First-principles data

Y5Os4Ge10 (P4/mbm) by r2SCAN meta-GGA -> electron occupation of the 4p subshell per germanium atom 2.8, DOS-weighted average of E − E_F over occupied Ge 4p states -3.27 eV
Zr9Mo4P (P63/mmc) by r2SCAN meta-GGA -> calculated band-gap energy 0.00 eV
Ga4IrRh3La2 (P-4m2) by r2SCAN meta-GGA -> Drude plasma energy ħΩ_p 3.70 eV, r.m.s. Fermi speed 4.74 ×10⁵ m/s, figure of merit ρ_0λ 17.6 ×10⁻¹⁶ Ω m², plasma frequency along the direction where it is lowest 2.74 eV, ω_p,max 4.10 eV, resistivity–mean free path product along the best axis 14.4 ×10⁻¹⁶ Ω m²
Pt9Sc2Ba (R-3m) by r2SCAN meta-GGA -> ΔE_f -0.79 eV atom⁻¹
K2ThI4Br2 (C2/m) by r2SCAN+rVV10 -> ΔE_f -1.68 eV atom⁻¹
Y5Pd2Sb (I4/mcm) by r2SCAN meta-GGA -> spectral extent of optical hyperbolicity 0.00 eV, avg. Im ε_inter for λ from 800 to 2500 nm 39
MoTi2 (I4/mmm) by r2SCAN meta-GGA -> imaginary part of the dielectric constant due to interband transitions at 0.5 eV 74, imaginary part of the dielectric constant due to interband transitions at 0.75 eV 57, imaginary part of the dielectric constant due to interband transitions at 1 eV 38, imaginary part of the dielectric constant due to interband transitions at 1.25 eV 27, imaginary part of the dielectric constant due to interband transitions at 1.5 eV 28, imaginary part of the dielectric constant due to interband transitions at 2 eV 26
Zr2HfMg (R3m) by r2SCAN meta-GGA -> Hf–Zr nearest-neighbor distance 3.14 Å, Mg–Mg nearest-neighbor distance 3.18 Å
AgNi2Ba2 (Immm) by r2SCAN meta-GGA -> barium 5d density of states at the Fermi energy per eV per barium atom 0.44, nickel 3d density of states at the Fermi energy per eV per nickel atom 0.39, silver 4d density of states at the Fermi energy per eV per silver atom 0.036
Al4GaAu3Ba2 (P-4m2) by r2SCAN meta-GGA -> Au–Al nearest-neighbor distance 2.65 Å, Ga–Al nearest-neighbor distance 2.68 Å, Ba–Al nearest-neighbor distance 3.48 Å
VCaCsO4 (P2_1/m) by r2SCAN meta-GGA -> average electron effective mass 6.60 m_0
Zn3Ag2Pd (P4/mmm) by r2SCAN meta-GGA -> Pd-site V_zz 2.20 ×10²¹ V/m², Pd quadrupolar asymmetry parameter η_Q 0.00, unsigned quadrupole coupling constant (QCC) of Pd 35.1 MHz, highest nuclear quadrupole resonance frequency of palladium 10.5 MHz, Ag-site V_zz 0.71 ×10²¹ V/m², Ag quadrupolar asymmetry parameter η_Q 0.00
MnBO3 (P-1) by r2SCAN+U -> conduction-band effective mass at 18° from [1−1−1] 1.6 m_0, conduction-band effective mass at 15° from [01−1] 2.4 m_0, conduction-band effective mass at 21° from [110] 6.1 m_0
CmSbSe (P4/nmm) by r2SCAN+rVV10 -> magnitude of the Cm spin magnetic moment with spin-orbit coupling 6.63 μB
Pt3Ni4Fe (C2/m) by r2SCAN meta-GGA -> site-resolved magnetic moment (Fe) 3.23 μB
Au5ZrSc4 (Pmmm) by r2SCAN meta-GGA -> avg. Bader vol. (Sc) 11.0 Å³, avg. Bader vol. (Zr) 15.2 Å³, avg. Bader vol. (Au) 27.1 Å³